Crystal  Space group  Functional  Result
Sr₆Ge₅N₂  Pmmn  r2SCAN+rVV10  ρ_calc 4.68 g/cm3; signed distance to the hull of all other phases (positive above) -7 meV/atom; crystal binding energy relative to isolated atoms 4.01 eV atom⁻¹; DOS at EF 0.11 per eV per atom
RuGaAl  Fdd2  r2SCAN with the gap of HSE06, with independent particles  extinction coefficient κ of the film at a wavelength of 365 nm 2.37; optical constant n of the film at a wavelength of 365 nm 3.66